Simulation summary

According to PBEsol on rescaled r²SCAN geometries, argon trapped by the aluminum vacancy in cubic purple gold in Fm-3m (remark: not checked against measurements) has a log₁₀(N<sub>vac</sub>/N<sub>host</sub>) for a trapped Ar fraction of 0.5 at T = 100 °C of -34.2, a log₁₀(N<sub>vac</sub>/N<sub>host</sub>) for a trapped Ar fraction of 0.5 at T = 400 °C of -19.3 and a log₁₀(N<sub>vac</sub>/N<sub>host</sub>) for a trapped Ar fraction of 0.5 at T = 800 °C of -12.4.

According to PBEsol on rescaled r²SCAN geometries, argon trapped by the silicon vacancy in cubic cobalt disilicide in Fm-3m (remark: not checked against measurements) has a log₁₀(N<sub>vac</sub>/N<sub>host</sub>) for a trapped Ar fraction of 0.5 at T = 100 °C of -31.9, a log₁₀(N<sub>vac</sub>/N<sub>host</sub>) for a trapped Ar fraction of 0.5 at T = 400 °C of -17.6 and a log₁₀(N<sub>vac</sub>/N<sub>host</sub>) for a trapped Ar fraction of 0.5 at T = 800 °C of -10.9.

At the PBEsol on rescaled r²SCAN geometries level, argon trapped by the aluminum vacancy in cubic AlOs in Pm-3m (remark: not checked against measurements; the small cell strains the interstitial, raising its energy; the lone vacancy reconstructs, with one Os atom moved from its own site to a site of Al) shows a log₁₀(N<sub>vac</sub>/N<sub>host</sub>) for a trapped Ar fraction of 0.5 at T = 100 °C of -83.7, a log₁₀(N<sub>vac</sub>/N<sub>host</sub>) for a trapped Ar fraction of 0.5 at T = 400 °C of -46.2 and a log₁₀(N<sub>vac</sub>/N<sub>host</sub>) for a trapped Ar fraction of 0.5 at T = 800 °C of -28.8.

According to r2SCAN meta-GGA, Ar trapped at a vacancy of Si in RhSi in Pnma (remark: not checked against measurements; the small cell strains the interstitial, raising its energy) has a log₁₀(N<sub>vac</sub>/N<sub>host</sub>) for a trapped Ar fraction of 0.5 at T = 100 °C of -64.8, a log₁₀(N<sub>vac</sub>/N<sub>host</sub>) for a trapped Ar fraction of 0.5 at T = 400 °C of -36.1 and a log₁₀(N<sub>vac</sub>/N<sub>host</sub>) for a trapped Ar fraction of 0.5 at T = 800 °C of -22.7.